Simulation summary

Within RPBE on r²SCAN+rVV10 geometries, a metal-ferroelectric-metal stack of (001)-oriented Pca2_1 Hf0.5Zr0.5O2 and Si-terminated CoSi2(001) at zero bias (8 cation planes thick, ordered alloy, fluorite-type CoSi2 strained to fit the film, abrupt single-domain model, polarization counted from cubic fluorite, with 1/2 O removed and 1/2 F added for each outermost cation at its top interface, polarized away from the top interface) (remark: not checked against measurements; the electrode is strained by up to 5.1%) is found to have an out-of-plane electric field in the film (negative if it opposes the polarization) of 1.8 MV/cm.
Sc on Al's site in α-Al2O3 (R-3c) (charge -1, 1 unpaired electron, no free-carrier scattering, 1e20 defects/cm³, averaged over directions) was studied in r²SCAN + T-matrix and Boltzmann transport (remark: this method missed its lab check on dopants that give free carriers; leaves out scattering by the defect's spin or reorientation), where its lattice thermal conductivity at 300 K (with only the defect's mass change) equals 38.0 W/(m K).
The band of the bend of OH bonded to Ga and In (mixed with the bend of OH bonded to two Zn; the 4th highest in wavenumber of 4 such; 2 modes per cell) at the reacting site before the step O-SiH2(NEt2)* + H2O → O-SiH2(OH)* + HNEt2 (earlier: SiH2(NEt2)2 binds at O-H and loses NEt2 as HNEt2) on a-InGaZnO4 terminated by OH at an areal density of 6.9 nm⁻² (1.2 nm² cell) was studied in PBEsol (remark: not checked against measurements; one small patch, and a learned potential made the glass; rough, from few k-points), where its infrared intensity (per cell, summed over both in-plane directions) equals 65 km/mol.
A substitutional vanadium impurity at the Mg site in periclase (magnesia) (in its lowest form at each charge) was studied in HSE06 (remark: the supercell may bias an open shell's anisotropy; not checked against measurements), where its isotropic principal value of the elastic dipole (positive if it expands the crystal) (charge +1, Fermi level at the valence band top) equals 0.3 eV.
An O atom (bonded to 2 In, 1 Ga and 1 Zn at 1.86 to 2.44 Å) in amorphous mixed oxide of indium, gallium and zinc in the atomic proportions 1:1:2 (defect-free, quenched sample 7) was studied in r2SCAN (remark: such values missed their lab check; a learned potential made the glass; the sign means little, as η is near 1), where its quadrupole coupling C_Q of ¹⁷O equals 2.68 MHz and its field-gradient asymmetry η equals 0.93.
an excess argon atom in a-Ti35Al15N50 (in one cell, at the most stable site, with nearby atoms N 2.80, Al 2.87, N 3.03, N 3.04, Al 3.06, N 3.09, Al 3.11, Ti 3.14, N 3.15, N 3.17, Ti 3.32, Ti 3.43, Ti 3.74, Ti 4.02 Å away, without zero-point energy) was studied in r2SCAN (remark: not checked against measurements; a site's energy may be too low, if the glass itself settled; a cell of the glass isn't fully settled; a most stable site has a host atom moved to another place, and a lower one may have been missed; a learned potential made the glass), where its solution energy at the most stable site (per atom, from Ar gas) equals 1.36 eV.
Within r²SCAN+rVV10, a gain peak (mostly the Si-O stretch of O bonded to Hf and Si) in the infrared difference spectrum (after less before, reacting groups only, field normal to the surface, 20 cm-1 line width) of the step O-H* + HfCp(NMe2)3 → O-Hf(NMe2)3* + CpH on hydroxylated (101) face of α-cristobalite SiO2 with 4.9 OH nm⁻² present as single silanols (1.6 nm² cell) (remark: not checked against measurements; the product may have lower forms) is found to have an infrared intensity gained (per cell, as that of one line of the same height) of 300 km/mol.
Within HSE06, interstitial hydrogen in amorphous indium tin oxide (In:Sn = 9:1) (mean over sites) (remark: a learned potential made the glass; not checked against measurements; some of its traps are shallow in r2SCAN, and may ionise in a larger cell) is found to have an energy as a hydroxyl beside two trapped electrons less that as a hydride (charge -1) of -0.24 eV.
Within HSE06 ΔSCF, a Hf atom (bonded to 6 O at 1.96 to 2.62 Å; 4.6 Å from the defect's centre; 1.7 Å into the amorphous Hf0.5Zr0.5O2 from the interface) at interstitial H (charge +1; 1.7 Å into the amorphous SiO2 from the interface) in a stack of all-amorphous Hf0.5Zr0.5O2-on-SiO2 stack (remark: atoms' shifts narrowly missed their lab check; one small model of the interface; the frozen core made Hf's shifts 21% too large in test molecules) is found to have a core-level Hf 4f binding-energy shift (relative to the same atom without the defect) of 0.32 eV.
Within r²SCAN+rVV10, La/Ta-codoped ZrO2 in the antipolar Pbca phase, 6.25 cation% La and 6.25 cation% Ta (clamped to the polar phase's (001) plane at +2% biaxial strain, in its own lowest orientation, one quasi-random Zr28La2Ta2O64 cell) is found to have an effective coordination number of La of 6.9, a mean bond length of La of 2.396 Å, an effective coordination number of Zr of 6.7, a mean bond length of Zr of 2.165 Å, an effective coordination number of Ta of 6.7 and a mean bond length of Ta of 2.063 Å.
Within PBEsol on HSE06 geometries, the Y-N pair (Y(Al)–N(i)) in wurtzite aluminum nitride (charge +1, spin 1, about C1 symmetry, nucleus: Al with 4 N at 1.81 to 1.86 Å, 1.81 Å from the atom with the most spin) is found to have a quadrupole coupling eQVzz/h of ²⁷Al of 11.0 MHz and a net spin on the atom (in its Voronoi cell) of 0.033 electrons.
Within r2SCAN, an O atom (bonded to 3 Ga; 2.41 Å from the defect) at an O vacancy (charge 0; the missing O was bonded to 3 Ga; nearest metals Ga at 1.4 Å, Ga at 1.8 Å, Ga at 2.2 Å, Ga at 2.8 Å and Ga at 3.0 Å) in non-crystalline Ga2O3 (remark: such values missed their lab check; a learned potential made the glass) is found to have a quadrupole coupling C_Q of ¹⁷O of 4.75 MHz and a field-gradient asymmetry η of 0.58.
Within PBEsol, a lone Mn ad-atom on Ag(110) (remark: the same calculation in r2SCAN+rVV10 missed its lab check on metal adatoms) is found to have an adsorption energy from the free atom (negative if bound) of -2.885 eV.
The recoil ejection of HfF2 from the surface of initially bare monoclinic HfO2(-111), then modified (O replaced by 2 F: 0.8 per nm²) (kick along the outward normal to the group HfF2 as a whole with ligands that it shared with its neighbours, which has 5 Hf-O and 3 F-Hf bonds to the surface and whose Hf lies 1.23 Å below the highest atom, 1.31 nm² cell at 0 K) was studied in r2SCAN, where its mean length of its Hf-O bonds to the surface (before the kick) equals 2.11 Å, its mean length of its F-Hf bonds to the surface (before the kick) equals 2.32 Å, its mean Hf-F bond length within the group (before the kick) equals 2.46 Å, its total Bader charge of the group (before the kick) equals 1.15 e, its Bader charge of the kicked Hf (before the kick) equals 2.67 e and its mean Bader charge of the Hf bonded to it (before the kick) equals 2.64 e.
Within B3LYP-D4/C-PCM, the first transition state in the aqueous cleavage of the Ta-O bond of TaO(OH)2-OTaO(OH)2 (a cluster model of Ta2O5) by HF (4 further explicit waters, etchant at 1 mol/L, a path on which the metal first binds the new group; at this point: Ta-F forms and H transfer) is found to have a Ta-O distance (bond to the leaving group) of 1.933 Å, a magnitude of the imaginary frequency of 58 cm-1, a Ta-F distance (forming bond) of 3.300 Å and an angle between the forming bond and the bond to the leaving group of 69 degrees.
Within harmonic transition-state theory on r²SCAN+rVV10//rev-vdW-DF2, the bond scission of adsorbed Al(CH3)3 that gives Al(CH3)2* and CH3* on the Al-terminated (100) surface of NiAl (remark: the same calculation in rev-vdW-DF2 missed its lab check on barriers; it probably has a faster way to split; an earlier saddle may be higher) is found to have a log10 of the forward rate constant in s⁻¹ (200 °C) of 11.2, a log10 of the forward rate constant in s⁻¹ (300 °C) of 11.4, a log10 of the forward rate constant in s⁻¹ (400 °C) of 11.6, a log10 of the backward rate constant in s⁻¹ (300 °C, per site at unit coverages) of 3.8 and a log10 of the reaction probability per collision from the gas (300 °C) of 0.0.